DFT results

BaNbS3 [Pm-3m], biaxial ε_∥ = +1%, (001) plane by HSE12s -> V/N 23 Å3/atom
Au3Sn [Fm-3m] by N12-SX -> V/N 19 Å3/atom
VS2 (vanadium disulfide) [P-6m2] by rev-vdW-DF2 -> V/N 18 Å3/atom
Zr5MoCu2 [I4/mmm] by MACE-MPA-0 (machine-learned potential) -> V/N 19 Å3/atom